With detailed balance with unit sticking on RPBE//rev-vdW-DF2, we obtain for cyclo[CHCHCHCHCHCHCHCH] adsorbed on an Al/Cu-terminated η2-CuAl(001) slab (axes b < c < a) (remark: the same calculation in rev-vdW-DF2 missed its lab check on binding energies) a log10 of the desorption rate constant in s⁻¹ (200 °C) of 6.2, a log10 of the desorption rate constant in s⁻¹ (300 °C) of 8.2 and a log10 of the desorption rate constant in s⁻¹ (400 °C) of 9.6.

Calculations on AlH2(hfac) adsorbed on Al/Cu-terminated θ-CuAl2(101) (hfac: hexafluoroacetylacetonate) with detailed balance with unit sticking on optB88-vdW//rev-vdW-DF2 (remark: the same calculation in rev-vdW-DF2 missed its lab check on binding energies) yield a log10 of the desorption rate constant in s⁻¹ (200 °C) of -3.5, a log10 of the desorption rate constant in s⁻¹ (300 °C) of 0.4 and a log10 of the desorption rate constant in s⁻¹ (400 °C) of 3.2.

With detailed balance with unit sticking on rev-vdW-DF2, we obtain for Ru(C6H6)(chd) adsorbed on Al/Ru-terminated RuAl(110) (chd: 1,3-cyclohexadiene) (remark: this method missed its lab check on binding energies) a log10 of the desorption rate constant in s⁻¹ (200 °C) of 5.9, a log10 of the desorption rate constant in s⁻¹ (300 °C) of 7.9 and a log10 of the desorption rate constant in s⁻¹ (400 °C) of 9.2.

With detailed balance with unit sticking on r²SCAN+rVV10//rev-vdW-DF2, we obtain for adsorbed cyclo-CH2CH2CH2CHCH on the (111) surface of platinum (remark: the same calculation in rev-vdW-DF2 missed its lab check on binding energies) a log10 of the desorption rate constant in s⁻¹ (200 °C) of -3.0, a log10 of the desorption rate constant in s⁻¹ (300 °C) of 0.7 and a log10 of the desorption rate constant in s⁻¹ (400 °C) of 3.2.

Calculations on Al(C2H5)2Br adsorbate on D0₂₃-type ZrAl3(110), Al termination with detailed balance with unit sticking on rev-vdW-DF2 (remark: this method missed its lab check on binding energies; some starts fell apart, so it may be short-lived) yield a log10 of the desorption rate constant in s⁻¹ (200 °C) of 0.3, a log10 of the desorption rate constant in s⁻¹ (300 °C) of 3.3 and a log10 of the desorption rate constant in s⁻¹ (400 °C) of 5.4.